Calculated properties

Formula & Symmetry & System & Theory & Remark & Result \\
\hline
BN & F-43m & Fe on B's site, charge 0, spin 5/2, about Td symmetry & PBEsol on HSE06 geometries & - & spin population summed over all B atoms 0.26 electrons; spin population summed over all Fe atoms 3.62 electrons; spin population summed over all N atoms 1.12 electrons \\
amorphous In-Ga-Zn oxide (In:Ga:Zn = 2:1:3) & - & O atom (of a hydroxyl; neighbours Zn at 2.03 Å (which has 3 O), Zn at 2.10 Å (3 O), Zn at 2.10 Å (4 O); H at 1.010 Å; 1.01 Å from the defect) at interstitial H (charge -1; as a hydroxyl; nearest metals Zn at 2.5 Å, Ga at 2.7 Å, Zn at 2.7 Å, In at 2.9 Å and In at 2.9 Å) & r2SCAN ΔSCF & a learned potential made the glass; it may ionize in a larger cell; metals trap two of the electrons, and in HSE06 such forms are almost never as stable as charge +1; includes a lasting rearrangement of the glass; without the cell's charged background, about 0.2 eV higher per unit of positive charge & O 1s core-level binding energy shift relative to the O average in the defect-free film 0.61 eV \\